Computed values

| formula | symmetry | case | functional | result | measured |
|---|---|---|---|---|---|
| α-iron | - | - | DFT-LDA | density of states within about 0.4 eV of the Fermi level 1.021 states/eV per atom; spin polarisation near the Fermi level 32.30 %; largest spin moment on one atom 2.079 μB; shear modulus (Hill average) 108.9 GPa; Young's modulus (Hill average) 284.4 GPa; elastic constant C11 351.8 GPa | ordered moment = 2.18 μB (for Fe, spin moment, 3d plus 4s, neutron diffraction), shear modulus = 81.6 GPa (bcc), Young's modulus = 207 GPa (annealed), C11 = 237 GPa (α, bcc, single crystal, 298 K) |
| Hg₂ZnTe₃ | Imm2 | - | PBE+D3 | volume 33.2 Å³ per atom | - |
| AlPb₃ | Pm3̄m | - | PET-MAD-S 1.6 (machine-learned potential) | highest zone-centre vibration of the computed cell 72.79 cm⁻¹ | - |
| Hf₂ZrCN₂ | I4/mmm | Vac_{N}× center, pure-element reservoirs, 30-atom supercell | DFT (PBE) | defect formation energy 3.36 eV | - |